Calculations on OH⁻-induced Si–Si cleavage of SiH(SiH$_{3}$)(OH)-SiH$_{3}$ in water (cluster model for Si) (associative attack at 1 molar etchant, with 3 more water molecules included explicitly) with ωB97M-V/C-PCM//B3LYP-D4 (remark: this method missed its lab check; the change with temperature is unreliable) yield a common logarithm of the transition-state theory (TST) rate per bond per second in 1 molar etchant at 80 °C of 5.2.

Calculations on the aqueous cleavage of the Al-N bond of Al(OH)2(H2O)-NHAl(OH)2(H2O) (a cluster model of AlN) by NH2OH (by its O) (extra explicit waters: 3, etchant: 1 M, path: new group binds to the metal first) with LC-ωPBE-D3(BJ)/SMD//B3LYP-D4 (remark: this method missed its lab check; the change with temperature is unreliable; the metal has fewer neighbors than in many solids, so may react far more easily than its film; the metal may hold too few waters; ωB97M-V's barriers on metals are below measured ones; forms with a further bridge, which can be much lower, were left out) yield a common logarithm of the transition-state theory (TST) rate per bond per second in 1 molar etchant at 80 °C of 3.6.